At the RPBE level, alpha-NiS shows an enthalpy of formation of -0.20 eV atom⁻¹. Experiment gives it a formation enthalpy of -92.8 kJ/mol, or -0.481 eV/atom (NiAs type, 298 K).
At the r2SCAN+rVV10 level, Sn4S4Se3Te (space group P3m1) (remark: doubtful: it includes the strain energy of another functional's geometry) shows an enthalpy of formation of -0.45 eV atom⁻¹.